Simulation summary

amorphous Hf41Si11N48 with one added Pd atom (atom relaxed after insertion at the largest voids, unweighted mean over sites) was studied in RPBE on r2SCAN geometries (remark: the same calculation in r2SCAN missed its lab check; a learned potential made the glass; single hops understate the barrier to diffusion), where its energy barrier of the most facile single hop equals 1.34 eV and its dissolution energy at the saddle point of the lowest-barrier hop, relative to bulk Pd equals 0.98 eV.

an O vacancy with added N near the interface of monoclinic HfO2(001) on amorphous SiO2 (distance to interface 2 = 0.5 Å, in m-HfO2) was studied in HSE06 hybrid DFT (remark: one site in one model; shallow levels aren't counted), where its lowest-energy charge state with the Fermi level at the valence-band maximum of monoclinic HfO2 equals 2 e and its stable charge with the Fermi level at the CBM of monoclinic HfO2 equals -1 e.

Interstitial iodine diffusion in RhSi (Pnma) (kick-out ground state (I substituting for Si, the Si ejected), highest-energy transition state for diffusion along [010], 5 Rh and 4 Si neighbours of I, both Rh and Si atoms pushed off their sites) was studied in r2SCAN meta-GGA, where its Bader charge on I equals 0.08 e and its volume of the I atom's Bader basin equals 19.6 Å3.

Within r2SCAN+rVV10//rev-vdW-DF2, the reaction Ni(Me-amd)2* → Ni(CH3NC(CH3)NCH2)(Me-amd)* + H* on Al/Ni-terminated NiAl(110) precovered with 7.3 CH3 per nm² (1.64 nm² cell, Me-amd: N,N'-dimethylacetamidinate) (remark: the same calculation in rev-vdW-DF2 missed its lab check on clean surfaces' barriers; the barrier may be far too high, as the path may not begin at the reactant's lowest pose; the surface itself rearranges; the layer rearranges into a higher form than its reference, and a lower one may exist) is found to have a transition-state energy referenced to the vapour-phase reactant of 0.21 eV.